Computed values

With PBEsol energies in the five-frequency model, we obtain for an isolated Sn atom in bulk Cu subjected to −1.5 GPa at 370 °C (remark: positive pressure is hydrostatic tension) an activation energy E_a of the impurity diffusion coefficient of 1.87 eV.
With PBEsol energies in the five-frequency model, we obtain for an isolated Tl atom in bulk Cu subjected to +0.4 GPa at 240 °C (remark: positive pressure is hydrostatic tension) an activation energy E_a of the impurity diffusion coefficient of 1.75 eV.
Calculations on an isolated In atom in bulk Cu subjected to +1.5 GPa at 430 °C with PBEsol energies in the five-frequency model (remark: positive pressure is hydrostatic tension) yield an activation energy E_a of the impurity diffusion coefficient of 1.80 eV.
With PBEsol energies in the five-frequency model, we obtain for an isolated Sb atom in bulk Cu subjected to −1.5 GPa at 385 °C (remark: positive pressure is hydrostatic tension) an activation energy E_a of the impurity diffusion coefficient of 1.81 eV.